Simulation summary

Q: What does PBEsol give for the Mg3Y3PtSi2(10-10) surface (space group P-62m) (d_slab = 18.6 Å)?
A: The surface energy γ is 1.41 J m⁻².

Task: estimate the MEAM (force field) result for the Co5Pd3(11-20) surface (space group R3m) (d_slab = 5.2 Å).
Answer: surface energy γ 2.00 J m⁻²

Task: estimate the LDA result for the L12 TiAl3(1 1 1) surface (d_slab = 6.8 Å) (remark: doubtful: it includes the strain energy of another functional's geometry).
Answer: surface energy γ 1.29 J m⁻²

Task: estimate the PBEsol result for the U2Pd2Sn(1 0 0) surface (space group P4/mbm) (d_slab = 3.7 Å).
Answer: surface energy γ 1.55 J m⁻²

Q: What does r²SCAN+rVV10 give for the (0 0 1) facet of ferberite (FeWO4) (space group P2/c) (d_slab = 4.9 Å) (remark: doubtful: it includes the strain energy of another functional's geometry)?
A: The surface energy γ is 1.08 J m⁻².

Task: estimate the LDA result for the Zr2Pd4ZnAl(10-10) surface (space group P-3m1) (d_slab = 11.1 Å) (remark: doubtful: it includes the strain energy of another functional's geometry).
Answer: surface energy γ 2.31 J m⁻²

Task: estimate the HSE06 result for the Ti2Au(0 0 1) surface (space group I4/mmm) (d_slab = 11.1 Å) (remark: doubtful: it includes the strain energy of another functional's geometry).
Answer: surface energy γ 3.22 J m⁻²

Q: What does PBEsol give for the Cu4Zn3Al2(10-10) surface (space group P-3m1) (d_slab = 7.2 Å) (remark: doubtful: the cells may differ in a second way, such as a distortion that only some of them made, so their differences needn't come from the stated change)?
A: The surface energy γ is 1.23 J m⁻².

Task: estimate the LAK result for the K2MgH4(0 0 1) surface (space group I4/mmm) (d_slab = 20.1 Å) (remark: doubtful: it includes the strain energy of another functional's geometry).
Answer: surface energy γ 0.17 J m⁻²

Task: estimate the HSE06 result for the InAs(0 0 1) surface (space group P4_2/mnm) (d_slab = 6.5 Å).
Answer: surface energy γ 0.54 J m⁻²
Experimentally, InAs (F-43m) has a surface energy of 0.43 J/m² (single crystal, (110) face, indentation).

Q: What does HSE06 give for the Zn4Al3(0001) surface (space group P6_3/m) (d_slab = 11.5 Å) (remark: doubtful: it includes the strain energy of another functional's geometry)?
A: The surface energy γ is 0.55 J m⁻².

Task: estimate the r2SCAN result for the (110) surface of RhPdAgIn (space group F-43m) (9.0 Å film).
Answer: surface energy γ 1.35 J m⁻²